According to rev-vdW-DF2, the reaction Ir(MeCp)(cod)* → Ir(cyclo[CCH2CH2CHCHCH2CH2CH])(MeCp)* + H* on Ir(100) (cod: 1,5-cyclooctadiene) has a C-H bond length in the transition state (breaking bond) of 1.56 Å, a magnitude of the imaginary frequency at the transition state in the rigid-slab approximation of 930 cm⁻¹, a Q<sub>ads</sub>^TS (Bader, net) of 0.32 e and a ZPE correction to the forward barrier of -0.20 eV.